DFT results

clean TiN(100) versus amorphous SiO2 with a surface OH density of 4.1 per nm², initial uptake of MoCl5 after the inhibitor pyrrole (100 Pa; a full layer wherever it stays), p_precursor = 10 Pa by transition-state theory on r2SCAN+rVV10 (no better than guessing on published processes) (remark: this method missed its lab check on sticking probabilities; first steps on ideal surfaces, not a film's selectivity; one patch of a glass that a learned potential made; the slab has a lower form; this approach missed its lab check on selectivity; uptake on SiO2 is rough) -> log₁₀ of the uptake selectivity ratio, TiN(100) over SiO2, at 250 °C 1.0